crystal, symmetry, system, method, remark, result
YScAgCu, "P4mm, No. 99", -, PBEsol, -, N(E) within ~0.2 eV of E_F 0.720 states/eV per atom; average electron speed at the Fermi level 3.807 10⁵ m/s
(11-20) Y3Bi2S surface, "P-3m1, No. 164", 8.4 Å thick film, HSEsol, doubtful, work function Φ 3.59 eV
Y5Sc3P8, R-3m, -, optPBE-vdW, -, formation energy -1.65 eV/atom
(11-20) Rb3OI surface, "P6_3/mmc, No. 194", 11.6 Å thick film, PBEsol, -, IP 1.77 eV
(001) Ti5MnIr6 surface, "P2/m, No. 10", 13.2 Å thick film, HSE06, not the ground state, N(E) within ~0.2 eV of E_F 0.382 states/eV per atom; spin polarisation near the Fermi level -19.21 %; maximum local spin moment 4.067 μ_B
Nb3S4, "P6_3/m, No. 176", "Sb dopant on a Nb site, sublattice concentration 1/12", PET-MAD-S 1.6 (machine-learned potential), -, substitutional energy 4.38 eV
Pb3Sn2S5, C2/m, "(100) surface, 10.6 Å film", HSE06, -, theoretical smallest valence-to-conduction band gap at the same k-point 0.787 eV
(100) Ti2Al3 surface, "I4/mmm, No. 139", 5.6 Å thick film, PBEsol, -, N(E) within ~0.2 eV of E_F 0.898 states/eV per atom
ScZr7, "Immm, No. 71", "neutral Zr vacancy (next to 2 Sc and 9 Zr), 24-atom simulation cell", HSE06, -, N(E) within ~0.4 eV of E_F 0.759 states/eV per atom
A15 Nb3Pt, "Pm-3n, No. 223", "Mn dopant on a Pt site, sublattice concentration 1/8", HSE06, -, N(E) within ~0.4 eV of E_F 0.731 states/eV per atom
La2Fe2CoPtB4, "C222, No. 21", -, BEEF-vdW, -, alloy formation enthalpy from the I-4m2 parent compounds LaFeCoB2 and LaFePtB2 -5.965 meV/atom
(010) Sr2Ag2ZrS5 surface, "C2/m, No. 12", 7.7 Å thick film, optB88-vdW, -, electron affinity 3.88 eV
LaTaN2O, "Fmm2, No. 42", "P dopant on a N site (6-fold site), sublattice concentration 1/16", N12, doubtful: it includes the strain energy of another functional's geometry, substitutional energy 2.43 eV
La2Pt3NiGa4, "P-4m2, No. 115", "neutral Ni-on-Pt antisite defect (4-fold site), 30-atom host supercell, chemical potentials taken from the elemental phases", HSE06, doubtful: it includes the strain energy of another functional's geometry, formation energy E_f 1.20 eV
TaMo4, "I4/mmm, No. 139", -, PBEsol, -, N(E) within ~0.4 eV of E_F 0.492 states/eV per atom
C15 NbCr2, "Fd-3m, No. 227", "Pd dopant on a Cr site, sublattice concentration 1/16", r²SCAN, -, cell parameter a 6.938 Å; average distance from the dopant site to its 6 nearest neighbors 2.559 Å; atomic volume change ΔΩ/Ω_0 0.990 %
ZnCd2HgTe4, "P-42m, No. 111", -, vdW-DF-C09, doubtful: it includes the strain energy of another functional's geometry, alloy formation enthalpy from the P-43m parent compounds ZnHg3Te4 and ZnCd3Te4 -0.417 meV/atom
Au5Ag, -, "film, in (10-10) orientation,, ~9 Å thick ({11-20} of the parent hexagonal lattice), outermost Au replaced by Mg", PBEsol, -, avg. NN distance r_NN 2.714 Å; vertical distance between the top and bottom atoms 6.993 Å; distance from a substituent to the closest unsubstituted atom of the slab 2.659 Å
(101) La6Sn3O2 surface, "I4/mmm, No. 139", 14.3 Å thick film, HSE06, -, N(E) within ~0.2 eV of E_F 0.523 states/eV per atom
(10-10) Pd2NiAu surface, "R-3m, No. 166", 4.8 Å thick film, EAM (force field), -, surface formation energy 1.47 J/m2
Hf2ZrTaS8, "P2/m, No. 10", "neutral Zr-on-Hf antisite defect (site 1 of 2), 24-atom simulation cell", rev-vdW-DF2, -, N(E) within ~0.4 eV of E_F 0.286 states/eV per atom
NbMoSi, P-62m, -, r²SCAN, -, atomic volume 15.4 Å^3/atom
NbPd5Zn, "P4/mmm, No. 123", -, HISS, -, N(E) within ~0.4 eV of E_F 0.151 states/eV per atom
Sc5GeSe5, C2/m, "(100) surface, 17.1 Å film", HSE03, -, theoretical band-gap energy 0.00 eV
Ag2HgSiSSe3, "Cm, No. 8", -, r²SCAN, -, cell parameter a 8.229 Å; unit-cell parameter b 8.181 Å; cell length c 7.162 Å
HfTiS4, -, "Nb dopant on a Hf site in a sheet, sublattice concentration 1/6", HSE06, doubtful, substitutional energy 2.27 eV
Tl2PdClBr3, Amm2, -, PBEsol, -, orientationally averaged effective hole mass (harmonic average) 0.458 m₀; Voigt–Reuss–Hill shear modulus 8.11 GPa; isotropic Young's modulus in the Voigt–Reuss–Hill (VRH) scheme 20.89 GPa; isotropic Poisson ratio (VRH) 0.288; v_L (polycrystal) 2.158 km s⁻¹
Pt9NiSi5, "I-4m2, No. 119", "neutral Si vacancy (site 1 of 3), 30-atom simulation cell", PBEsol+DMFT, -, largest lasting magnetic moment of any d shell in the paramagnetic regime 0.051 μ_B; largest instantaneous d-shell moment m_inst 0.986 μ_B
YSc4In3N8, P2/m, "neutral N vacancy (next to 3 In, 2 Sc and 1 Y), 32-atom cell", HSE06, -, theoretical largest E_g near the Fermi energy 1.233 eV; theoretical E_LUMO − E_HOMO 0.000 eV
EuCrO4, "I4_1/amd, No. 141", -, HISS, -, maximum local spin moment 5.969 μ_B
NaCl-type SnTe, -, "Co dopant on a Sn site, sublattice concentration 1/16", LC-ωPBE, "doubtful: the cells may differ in a second way, such as a distortion that only some of them made, so their differences needn't come from the stated change", theoretical E_LUMO − E_HOMO 4.678 eV
(11-20) ZrNb3Al2C2 surface, "P3m1, No. 156", 6.3 Å thick film, r²SCAN, -, surface formation energy 2.46 J/m2